First-principles data

| Formula | System | Method | Remark | Minimum H(molecule)–Zn(surface) distance [Å] | Total Bader charge of the adsorbed molecule [e] |
|---|---|---|---|---|---|
| OH-terminated wurtzite ZnO(0001) with a bridging hydroxyl density of 5.6 nm⁻² | bis(cyclopentadienyl)ruthenium adsorbed, 1.08 nm² supercell | r²SCAN+rVV10 | the polar slab has an unscreened field | 2.68 | -0.02 |